Simulation summary

At the HISS level, a hydrogen–hydrogen defect pair (H_i–H_i) in monoclinic hafnium oxide (net spin 1 μB at charge +1 and 0 μB at charge 0, in a metastable form at charge 0) (remark: one charge is never the lowest (negative U); a lower electronic state was found; the host also self-traps holes; such values missed their lab check) shows an emission width at 0 K (hole capture at charge 0) of 0.50 eV. At the PBE0-D3(BJ)//ωB97X-D3(BJ) level, the gas-phase dissociation Zr(CH2tBu)Cl3 → ZrCl3 + CH2tBu (remark: not checked against measurements) shows a bond dissociation energy at 0 K of 2.84 eV. According to RPBE//rev-vdW-DF2, the reaction Rh(cod)(Cp)* → Rh(Cp)* + cod* on Rh(111) (cod: 1,5-cyclooctadiene) (remark: DFT didn't follow the whole path) has an energy of the transition state relative to the gas-phase reactant of 2.24 eV. According to ωB97M-V//ωB97X-D3(BJ), the gas-phase dissociation GaH2(OSiMe3)⁺ → GaH2⁺ + OSiMe3 (remark: not checked against measurements) has a dissociation energy at 0 K of 2.76 eV. According to r2SCAN+rVV10//rev-vdW-DF2, the reaction CH2CH* + O* → CH2C* + OH* on Mo(321) (remark: the same calculation in rev-vdW-DF2 missed its lab check) has an activation barrier from the separately adsorbed reactants of 1.21 eV. According to r2SCAN+rVV10, the etch step CH3Cl(g) → CH3 (on 1 O) + Cl (on 1 Ti) (CH3Cl breaking its C-Cl bond) on bare anatase TiO2(001) (1.28 nm² cell) has a zero-point correction to the activation barrier (from the adsorbed state) of -0.02 eV, a zero-point correction to the transition-state energy (relative to the separated reactants) of 0.02 eV, a zero-point correction to the adsorption energy before reaction of 0.04 eV and a zero-point correction to the reaction energy (from the separated reactants to the product) of 0.04 eV. According to ωB97X-D3(BJ), gaseous RhCl(PF3)2⁻ (doublet, anion of: chlorobis(trifluorophosphine)rhodium) has a zero-point energy of 0.578 eV. According to DD-PBE0, interstitial oxygen in amorphous indium gallium zinc oxide (In:Ga:Zn = 10:1:1) (at a site where it rests at charge 0 as a peroxide ion, with O bonded to Zn at 2.10 Å, In at 2.28 Å, and O bonded to In at 2.18 Å, In at 2.19 Å, In at 2.37 Å) (remark: a learned potential made the glass; not checked against measurements, and a related check on crystals missed; a single hole may be bound too weakly; one site in one model; includes a lasting rearrangement of the glass) has an effective correlation energy U of -0.86 eV. At the r²SCAN level, amorphous indium-gallium-zinc oxide with a cation ratio of In:Ga:Zn = 2:3:1 (remark: a learned potential made the glass) shows a share of linked metal-oxygen polyhedra that share a corner of 82 %, a share of linked metal-oxygen polyhedra that share an edge of 18 % and a share of linked metal-oxygen polyhedra that share a face of 0 %. At the ωB97X-D3(BJ) level, gaseous IrH(CH3)Cp(CO) shows a dipole moment of 3.06 D. According to RPBE//rev-vdW-DF2, the reaction SiClF3* → SiClF2* + F* on Ru/Si-terminated CsCl-type RuSi(110) (remark: not checked against measurements) has a reaction energy (each species adsorbed separately) of -0.22 eV. According to HSE06 (partly with r2SCAN force constants) + T-matrix and Boltzmann transport, Sn on As's site in zinc-blende InAs (F-43m) (charge -1, no free-carrier scattering, 1e20 defects/cm³) (remark: the same calculation in r2SCAN missed its lab check on dopants that give free carriers; the defect's scattering is probably a little low) has a lattice thermal conductivity at 200 K of 28.4 W/(m K), a lattice thermal conductivity at 400 K of 14.5 W/(m K) and a lattice thermal conductivity at 600 K of 9.49 W/(m K). According to r2SCAN+rVV10, the etch step (*Si)2(*SiH)Si(OH) + HF(g) → (*Si)2SiF(OH) + *SiH2 (HF breaking the Si-Si dimer bond) on Si(100)-(2×1):H with one H on each dimer atom (1.18 nm² cell) (remark: not checked against measurements) has an adsorption energy before reaction (negative if bound) of -0.54 eV and a reaction energy (from the separated reactants to the product) of -1.59 eV. At the HSE06 level, interstitial Cu in wurtzite InN (P63mc) (with the pure elements as reservoirs) (remark: an unsure finite-size correction; a lower state may be missing; not checked against measurements) shows a formation energy with Fermi level in mid gap of 1.21 eV, a most stable charge with Fermi level in mid gap of 1 e and a formation energy with Fermi level at valence band top (charge +1) of 0.87 eV. At the PBE0-D3(BJ) on r2SCAN+rVV10 geometries level, the reaction Si-CH3 + H2O → Si-OH + CH4 of one molecule with one Si-CH3 bond in OSG (SiCOH) with one methyl group per Si atom (modeled as Si22C22O33H66) (at one 1.84 Å bond picked as typical, with the attacked Si bonded to 3 O and 1 C, and the leaving C to 3 H and 1 Si at angles of 111°, 111° and 111° to the bond) (remark: not checked against measurements; the glass is a bond-switching model) shows an energy of the molecule beside the bond before it reacts (relative to the free gas and the empty glass) of -0.51 eV. At the r2SCAN-D4//ωB97X-D3(BJ) level, the gas-phase dissociative ionization e⁻ + Ir(EtCp)2 → Ir(EtCp)⁺ + EtCp + 2 e⁻ (remark: not checked against measurements) shows a thermochemical threshold energy at 0 K of 10.79 eV.